Crystal  Symmetry  System  Functional  Remark  Result
MgCe2Si2  P4/mbm, No. 127  Li incorporated on the Mg sublattice, substitution level 1/6  PBEsol  doubtful: the average over energy may be far from the value at the Fermi level itself, and can even change the other way  spin polarisation of the electronic states near the Fermi level 41.91 %
HfPd6Zn5  Cmmm  (010) surface, 6.0 Å film  HSE12  -  work function 4.37 eV
FeBi2SnO6  P2_1/c, No. 14  -  PBEsol  -  G_VRH 51.79 GPa; polycrystalline Young's modulus (Hill) 139.5 GPa; largest local magnetic moment (spin contribution) 3.408 Bohr magnetons; Poisson's ratio (Hill) 0.347; polycrystalline P-wave velocity 4.971 km s⁻¹; polycrystalline transverse sound velocity 2.408 km s⁻¹
Pd2AuSnSb  P3m1  Ga substituting for Sn, 1 in 6  optB88-vdW  -  density of states within about 0.4 eV of the Fermi energy 0.392 states/eV per atom